First-principles data

## [VO(C3H3O4)(C3H4O4)(OH)]⁺(aq), distorted octahedral, singlet, ligand bound by 4 carboxyl O, protonated at carboxyl O ×3; ligand, in any protonation state: malonate
ωB97M-V/SMD//B3LYP-D4 with no outer waters results
lowest Wiberg bond order from V to the ligand's carboxyl O: 0.15
highest Wiberg bond order from V to the ligand's carboxyl O: 0.67
Wiberg bond order from V to oxo: 2.17
Wiberg bond order from V to hydroxide: 1.10